DFT results

DFT (PBEsol) run on WTiO4 in P2_1, monoclinic, V_O^× (site 4 of 4), 24-atom cell, from the pure elements finished: ΔEf = 4.82 eV
optB88-vdW run on LaPt4Al3 in R-3m, rhombohedral, Sn_Al (8-fold site), 1 in 21 finished: DOS within ~0.4 eV of EF = 0.303 states/eV per atom
r2SCAN+SOC run on Ba2Pt3CuGe4 in P-4m2, tetragonal, Pt_Ge^× (site 2 of 3), 30-atom cell finished: DOS within ~0.4 eV of EF = 0.511 states/eV per atom
DFT (PBEsol) run on Co3Pd in P63/mmc finished: E_f = 0.03 eV per atom
SCAN+rVV10 run on Pd2Bi in Cmc2_1, orthorhombic finished: DOS within ~0.4 eV of EF = 0.363 states/eV per atom
DFT (PBEsol) run on TaWCo4 in P-3m1, trigonal finished: lowest zone-centre optic mode frequency (negative when imaginary) = 46.46 1/cm
HSE06 hybrid DFT run on lithium hexahydridoplatinate(IV) in Fm-3m, cubic finished: mean atomic volume = 8.3 Å3/atom
HSE06+D3 run on Hf2SnSe5Te in Cm, monoclinic finished: average layer spacing d_avg = 6.478 Å
HSE06 hybrid DFT run on Sc2Te3 in P21/m, (010) surface, 6.1 Å film finished: electron affinity χ = 4.09 eV
r2SCAN+D3(BJ)-ATM run on SrLaAgSTe2 in Cmcm, (010) surface, 14.4 Å film finished: calculated band gap = 1.52 eV
r2SCAN meta-GGA run on Sc2RuIn (1 1 0) surface in P4/mmm, tetragonal, 4.6 Å film finished: DOS within ~0.2 eV of EF = 0.610 states/eV per atom
TASK run on Cs2TeI4 (1 0 1) surface in I4/mmm, tetragonal, 12.9 Å film finished: calculated band gap = 2.44 eV